Simulation summary

| formula | symmetry | system | method | remark | result |
|---|---|---|---|---|---|
| ordered CoIn$_{0.2}$Al$_{0.8}$ | P4/mmm, no. 123 | (110) surface plane, 8.0 Å thick | optPBE-vdW | - | density of states within about 0.2 eV of the Fermi level 0.821 states/eV per atom |
| zirconium nickel phosphide (Zr$_2$NiP$_2$) | P6$_3$/mmc, no. 194 | (10$\bar{1}$0) surface plane, 6.5 Å thick | r²SCAN+SOC | doubtful | density of states within about 0.2 eV of the Fermi level 0.427 states/eV per atom |
| Cr$_4$GeC$_2$As | P$\bar{6}$m2, no. 187 | - | HSE06 | - | density of states within about 0.2 eV of the Fermi level 0.297 states/eV per atom; spin polarisation near the Fermi level -30.94 %; largest spin moment on one atom 2.403 μB |
| intermetallic MnCu$_2$Zn$_6$ | C2/m, no. 12 | - | vdW-DF-cx | not the ground state | density of states within about 0.2 eV of the Fermi level 0.422 states/eV per atom; spin polarisation near the Fermi level -34.84 %; largest spin moment on one atom 3.172 μB |